Compound, Case, Method, Bader charge of the reacting Cu atom at the transition state [e], Bader charge of the reacting C atom at the transition state [e], Bader charge of the reacting H atom at the transition state [e]
pristine Cu(111), "reaction Ta(NtBu)(NMe2)3 → C10H26N4Ta* + H* (by C-H scission; Ta(NtBu)(NMe2)3 = (tert-butylimido)tris(dimethylamido)tantalum) at a full inhibitor layer of aniline (bound by aniline → C6H6N* + ½ H2; 5.4 per nm²), less one molecule per cell,, 1.48 nm² cell", r2SCAN+rVV10, 0.03, 0.57, -0.20